Calculated properties

Q: What does r2SCAN+rVV10 shifted to the HSE06 gap give for Cs2KTl3Br6 [C2/m, #12]?
A: The refractive index for 589 nm light polarised parallel to the c-axis is 1.94, the refractive index n_a at 589 nm is 1.97 and the real part of the refractive index for E ∥ b at 589 nm is 1.99.

Q: What does r2SCAN shifted to the HSE06 gap give for Tm3CuO6 [P-1, #2]?
A: The real part of the refractive index at 589 nm with the electric field 36° off the a axis is 1.99, the n at 589 nm along the indicatrix axis 28° from the crystallographic c axis is 2.52 and the principal refractive index at 589 nm (18° from b) is 2.62.

Task: estimate the r2SCAN+rVV10 shifted to the HSE06 gap result for C9H18N2O2 [P-1].
Answer: n at 589 nm along the indicatrix axis 46° from the crystallographic c axis 1.52, n at 589 nm along the indicatrix axis 47° from the crystallographic c axis 1.63 and principal refractive index at 589 nm (22° from b) 1.67

Q: What does r2SCAN shifted to the HSE06 gap give for TlTa(AsO4)2 [P-3m1, #164]?
A: The ordinary index n_o at 589 nm (E ⊥ c) is 1.85 and the refractive index for 589 nm light polarised parallel to the c-axis is 1.88.

Q: What does r2SCAN+rVV10 shifted to the HSE06 gap give for K3Ac2ScS6 [C2/m]?
A: The refractive index at 589 nm normal to the ab plane is 2.14, the real part of the refractive index for E ∥ b at 589 nm is 2.27 and the refractive index n_a at 589 nm is 2.28.

Q: What does r2SCAN shifted to the HSE06 gap give for GdScGe2O7 [C2, #5]?
A: The n at 589 nm along the indicatrix axis 9° from the crystallographic c axis is 1.82, the real part of the refractive index for E ∥ b at 589 nm is 1.85 and the refractive index at 589 nm nearly normal to the bc plane is 1.87.

Task: estimate the r2SCAN shifted to the HSE06 gap result for Nd4Cu2O7 [C2/m, #12].
Answer: refractive index at 589 nm normal to the bc plane 2.14, refractive index for 589 nm light polarised parallel to the c-axis 2.23 and real part of the refractive index for E ∥ b at 589 nm 2.24

Task: estimate the r2SCAN shifted to the HSE06 gap result for Na3TlRh2O6 [C2/m, #12].
Answer: refractive index at 589 nm normal to the ab plane 2.13, refractive index n_a at 589 nm 2.63 and real part of the refractive index for E ∥ b at 589 nm 2.64